DFT results

DFT (r2SCAN) run on calcium fluoride (CaF2) (space group Fm-3m), cubic fluorite, shear plane (001), shear direction [110], all other σ_ij = 0 (remark: this method missed its lab check; in r2SCAN an instability sets in before the peak) finished: theoretical shear strength at the first true-stress peak = 6.32 GPa, theoretical shear strength normalised by the shear modulus = 0.179
r2SCAN+rVV10 run on free-standing (101)-cut membrane of rutile-structured TiO2 (P42/mnm) comprising 6 cationic layers, (2×1) cell, 2 HCl(ads)/50 Å² on each side (remark: not checked against measurements) finished: cation layer 1 effective coordination number (layers numbered from the surface, mean of top and bottom) = 4.7, cation layer 2 effective coordination number (layers numbered from the surface, mean of top and bottom) = 5.7, cation layer 3 effective coordination number (layers numbered from the surface, mean of top and bottom) = 5.9
rev-vdW-DF2 run on solid Zr(C9H18NO)3(NMe2) (C9H18NO has SMILES CC(C)(C)N=C([O-])C(C)(C)C), ordered representation of a disordered molecular crystal, in space group P21/c, primitive cell containing 4 formula units (remark: this method missed its lab check on differences between like compounds; this functional's sublimation energies depend on the pseudopotentials) finished: sublimation energy excluding zero-point and thermal contributions = 157.9 kJ mol⁻¹, latent heat of sublimation at 298 K, estimated by subtracting 2RT from the static energy = 152.9 kJ mol⁻¹, negative of the intermolecular lattice energy = 170.2 kJ mol⁻¹, monomer relaxation energy E(optimized) − E(crystal geometry) = -12.3 kJ mol⁻¹
RPBE on r2SCAN geometries run on rearranged form of α-cristobalite SiO2(101) with NH2, recoil ejection of O from the surface, outward normal impulse on the oxygen atom, bound to the surface via 2 silicon neighbors and recessed 2.29 Å from the highest atom, 1.63 nm² simulation cell at 0 K (remark: not checked against measurements) finished: energy cost of removing a neutral oxygen atom with all atomic positions fixed = 8.74 eV